r2SCAN+rVV10 gives a single Co adatom on Cu(100) with 0.25 ML Al substituted into the top layer (remark: the added element's arrangement is assumed) an adatom–Cu bond length (shortest) at the most stable site of 2.40 Å, an adatom z coordinate at its ground-state site, with the clean surface's topmost atom at z = 0 of 1.54 Å, a Bader charge at the most stable site of -0.20 e and an abs(μ_spin) on the adatom (Hirshfeld, lowest site) of 2.07 μB.

B2GP-PLYP-D3(BJ)//ωB97X-D3(BJ) gives the gas-phase electron-impact dissociative ionization e + Hf(OH)₂ → Hf(OH)⁺ + OH + 2e (remark: not checked against measurements) a thermodynamic threshold energy at 0 K of 12.12 eV.

rev-vdW-DF2 predicts that CuCl on Al-terminated θ-CuAl₂(001) with 4.1 preadsorbed CH₃ per nm² (slab cell with a surface area of 1.46 nm²) (remark: the surface itself rearranges; an adsorbed state may be short-lived; it may split as it lands) has a shortest Cu-Cu bond length at the adsorbate/surface interface of 2.39 Å, a shortest adsorbate-to-substrate Cu–Al bond distance of 2.40 Å, a shortest adsorbate-to-substrate Cl–Al bond distance of 2.37 Å and a Cu–Cl bond length in the adsorbate of 2.27 Å.

r2SCAN molecular dynamics gives the recoil ejection of SiCl3 from the surface of (100) face of Si₀.₅Ge₀.₅, 2×1 reconstructed and covered with one hydrogen per dimer atom, after gaining 2.4 HCl units per square nanometer (single trajectory, recoil energy 3.928 eV, whole SiCl₃ group kicked along the outward surface normal, 1 Si–Ge bond to the surface, group's Si atom 1.08 Å below the topmost atom, 1.22 nm² cell, 0 K) a SiCl₃ height at 22.79 fs relative to its initial position of 0.52 Å, a SiCl₃ height at 46.99 fs relative to its initial position of 1.01 Å, a SiCl₃ height at 77.79 fs relative to its initial position of 1.52 Å, a SiCl₃ height at 119.59 fs relative to its initial position of 2.02 Å and a SiCl₃ height at 185.59 fs relative to its initial position of 2.51 Å.

scalar-relativistic r2SCAN gives an isolated pair of neutral Be and K atoms (lowest electronic state found, spin-unrestricted) an excess of α over β electrons at an interatomic distance of 0.07 Å of 5, an excess of α over β electrons at an interatomic distance of 0.1 Å of 3, an excess of α over β electrons at an interatomic distance of 0.125 Å of 3, an excess of α over β electrons at an interatomic distance of 0.15 Å of 3, an excess of α over β electrons at an interatomic distance of 0.2 Å of 3 and an excess of α over β electrons at an interatomic distance of 0.25 Å of 3.

HSE06 gives a Si dangling bond (backed by two O and one Ge) with added H near the interface of SiO2 on Ge(001) (depth in a-SiO₂ = 1.1 Å, relative to interface 2) (remark: one site in one model; shallow levels aren't counted; a lower structure may be missing) a q for all E_F within the Ge band gap of 0.00 e.

harmonic transition-state theory on optB88-vdW//rev-vdW-DF2 gives the formation of SiI* and iPr-AMD* from SiIN(C(CH₃)(NCH(CH₃)₂))(CH(CH₃)₂)* on δ-Ni₂Si(100) terminated by nickel (unit cell edges b < a < c) (iPr-amd: N,N'-diisopropylacetamidinate) (remark: the same calculation in rev-vdW-DF2 missed its lab check on barriers; a bond is so stretched that an adsorbate may be little more than its pieces; the surface itself rearranges; the barrier may be too low, as DFT didn't follow the whole path) a log₁₀(k_−1/s⁻¹), reverse step, per site with θ = 1 for each reacting adsorbate, T = 300 °C of 5.4.

r2SCAN+rVV10 predicts that a surface O atom (bonded to H and 2 Al, and to Br of the adsorbate; donating 2 H bonds to O; 0.1 Å above the adsorbate-free surface's top heavy atom) beside intact adsorbed BrF3 on hydroxylated alpha-phase Al₂O₃ (0001) with 15.3 × 10¹⁴ bridging OH groups per cm² (adsorbed at a surface density of 0.73 × 10¹⁴ per cm²) has an O–H bond length of 0.99 Å, a shortest O–Al bond length of 1.89 Å, a longest O-Al bond distance of 2.11 Å, a surface–adsorbate O–Br bond length of 2.20 Å and a minimum hydrogen–acceptor distance in hydrogen bonds donated to oxygen of 2.01 Å.